HSE06 predicts that near-interface V_Al, Si3N4 on the polar faces of Al0.25Ga0.75N (3.9 Å into the Al0.25Ga0.75N from interface 2, the N face, (000-1), of Al0.25Ga0.75N against Si3N4, at a site bonded to 4 N) (remark: one site in one model; a nearby site is lower; a lower state of another sort isn't counted; this method missed its lab check) has a position of the vertical -1 → -2 level above the top of the valence band of Al0.25Ga0.75N of 2.85 eV, a Franck-Condon shift in the final state of the -1 → -2 charge transition of 0.71 eV, a position of the vertical -2 → -1 level above the top of the valence band of Al0.25Ga0.75N of 1.53 eV, a Franck-Condon shift in the final state of the -2 → -1 charge transition of 0.60 eV and a total mass-weighted displacement, -1/-2 of 1.9 amu^½ Å.